{"formula": "(101) surface of α-cristobalite SiO₂ with 4.9 Q³ silanols per nm²", "case": "reaction O-AlMe(OiPr)* + H2O → O-AlMe(OH)* + iPrOH (co-reactant's ligand exchange; following O-H* + AlMe2(OiPr) → O-AlMe(OiPr)* + CH4; the grafted Al is bonded to one O and one OH of the surface), in-plane supercell area of 1.63 nm²", "xc": "r2SCAN+rVV10", "remark": "not checked against measurements; includes a rearrangement of the surface", "reactant E_ad (negative for exothermic adsorption) [eV]": -1.04}